DFT results

[OFR2] Ni₂Si₃ in P6₃/mmc: DOS within ~0.2 eV of EF = 0.276 states/eV per atom
[GAM] CuMgPdSi in F4̄3m: elastic stiffness coefficient c44 = 107.0 GPa, Poisson's ratio (Voigt–Reuss–Hill average) = 0.305, polycrystalline longitudinal elastic wave velocity vl = 5.826 km/s, transverse acoustic velocity vT in polycrystalline form = 3.085 km/s, Debye characteristic temperature from elastic data = 429.6 K
[PET-OMAD-S (machine-learned potential)] AlB₂Ga₂N₅ in R3m: arithmetic mean of the Voigt and Reuss shear moduli = 109.1 GPa, Young's modulus (Voigt–Reuss–Hill average) = 282.9 GPa, elastic stiffness coefficient c11 = 355.3 GPa, elastic stiffness coefficient c12 = 196.1 GPa, elastic stiffness coefficient c13 = 101.5 GPa, elastic stiffness coefficient c33 = 586.0 GPa
[MACE-MPA-0 (machine-learned potential)] ZrNb2Mn in Immm: softest optical mode frequency at q = 0 (negative if unstable) = 110.7 cm⁻¹
[PET-OMat-S (machine-learned potential)] ZrTa5C6 in P-3m1: arithmetic mean of the Voigt and Reuss shear moduli = 182.7 GPa, Young's modulus (Voigt–Reuss–Hill average) = 453.4 GPa, elastic stiffness coefficient c11 = 525.0 GPa, elastic stiffness coefficient c12 = 161.3 GPa, elastic stiffness coefficient c13 = 191.7 GPa, elastic stiffness coefficient c33 = 487.5 GPa
[DD-r²SCANH] CdBeSSe in Pmn21, +0.8% biaxial strain in the (001) plane: calculated minimum direct energy gap = 3.516 eV
[r2SCAN] ordered In₀.₆Al₀.₄As₀.₂Sb₀.₈ in R3m, at 3 GPa (remark: without LO-TO splitting): highest optical phonon frequency at Γ = 370 cm⁻¹
[MS2] ordered Sn₀.₄Ge₀.₃Si₀.₃ in R3m: DOS within ~0.4 eV of EF = 0.141 states/eV per atom
[HSE06] AcHNaSb in P6̄m2, +2% uniaxial strain along [0001], other dimensions held: softest optical mode frequency at q = 0 (negative if unstable) = 60.75 cm⁻¹
[LAK] Ag₅Sr in P6/mmm: DOS within ~0.2 eV of EF = 0.416 states/eV per atom
[PBEsol] Rb3YI6 in R-3: volume = 49 Å³/atom
[PET-OMat-S (machine-learned potential)] Hf₄W in I4/m: arithmetic mean of the Voigt and Reuss shear moduli = 30.65 GPa, Young's modulus (Voigt–Reuss–Hill average) = 83.25 GPa, elastic stiffness coefficient c11 = 125.8 GPa, elastic stiffness coefficient c12 = 82.98 GPa, elastic stiffness coefficient c13 = 77.47 GPa, elastic stiffness coefficient c33 = 154.9 GPa
[SevenNet-0+D3(BJ) (machine-learned potential)] AuCsRbSb in P2₁/m (remark: doubtful: it relaxed to a cell whose proportions differ from the given one's by over 8%): arithmetic mean of the Voigt and Reuss shear moduli = 7.16 GPa, Young's modulus (Voigt–Reuss–Hill average) = 18.76 GPa, Poisson's ratio (Voigt–Reuss–Hill average) = 0.311, polycrystalline longitudinal elastic wave velocity vl = 2.104 km/s, transverse acoustic velocity vT in polycrystalline form = 1.102 km/s, Debye characteristic temperature from elastic data = 109.3 K
[PBEsol] BeMgSe₆Zn₄ in P3m1: εs = 10
[HISS+SOC] AgMoPt₂ in P4/mmm: DOS within ~0.2 eV of EF = 0.403 states/eV per atom, mean magnitude of the group velocity on the Fermi surface = 6.530 10⁵ m/s
[r2SCAN] ordered SrGe₀.₅Si₀.₅N₂ in I4̄, on the lattice of Ca2GeSiN4: calculated band gap = 4.2 eV
[PBEsol] AgNiScSn in F4̄3m: volume = 17 Å³/atom
[PBEsol+D3] Cs₂HgSe₄Si in I4̄2m: softest optical mode frequency at q = 0 (negative if unstable) = 36.10 cm⁻¹
[HSE06] Ba₂FO₃Sc in P4/nmm: calculated band gap = 5.0 eV
[HSE06] Sc3GaO in Pm-3m, on the lattice of Sc3FeO: DOS within ~0.2 eV of EF = 0.451 states/eV per atom
[SG4] BaSrWAlO6 in F-43m: volume = 12 Å³/atom
[PBEsol] B₂Lu₂O₄SSe in Cm: formation energy = -2.5 eV/atom
[LDA] zinc-blende GaN in F-43m, -1.5% uniaxial strain along [111]: elastic strain energy = 2.912 meV per atom, uniaxial stress (tension positive) = -5.549 GPa
[PBEsol] BaClH₃Sr in C2/m: calculated band gap = 1.7 eV
[MACE-MPA-0+D3(BJ) (machine-learned potential)] Cl₂H₂O₂PbSr in Cm: volume = 18 Å³/atom
[AM05] LaNi2P2 in I4/mmm, +1% biaxial strain in the (001) plane: DOS within ~0.2 eV of EF = 0.375 states/eV per atom, elastic strain energy = 2.292 meV per atom, average in-plane stress (σxx + σyy)/2 (tensile > 0) = 2.473 GPa
[HSEsol] Au₃Pt₂ in R3̄m, +2% biaxial strain in the (0001) plane (remark: doubtful): elastic strain energy = 13.06 meV per atom
[PBE0] KLa2NbO6 in C2/m (remark: without LO-TO splitting): highest optical phonon frequency at Γ = 813 cm⁻¹
[PBEsol] CoGeSi in P2₁/m: calculated band gap = 0.0 eV
[PBEsol] Cu₃HgS₃Te in R3m: volume = 20 Å³/atom
[SevenNet-l3i5 (machine-learned potential)] AuCuSr₂ in Fm3̄m (remark: without LO-TO splitting): highest optical phonon frequency at Γ = 116 cm⁻¹
[mBEEF] Cl₂Hg₃Te₂ in I2₁3: formation energy = -0.5 eV/atom